Calculated properties

PtI on Pt(111)
functional: rev-vdW-DF2
shortest bond from adsorbate Pt to surface Pt: 2.57 Å
shortest bond from adsorbate I to surface Pt: 2.68 Å
Pt-I bond length within the adsorbate: 2.59 Å